{"compound": "an O vacancy with added NH near the interface of amorphous HfO2 on amorphous In2O3", "system": "5.4 Å into the amorphous HfO2 from interface 1", "method": "TASK", "remark": "one site in one model; a metastable level in HSE06; the passivant doesn't stay bonded at the defect; includes a wider rearrangement of the stack; an unsure charge correction; its depth differs with its charge; the same calculation in HSE06 missed its lab check", "transition level above valence band of amorphous In2O3 (+6/+5) [eV]": 0.92, "transition level above valence band of amorphous In2O3 (+5/+4) [eV]": 0.16, "transition level above valence band of amorphous In2O3 (+4/+3) [eV]": 1.25}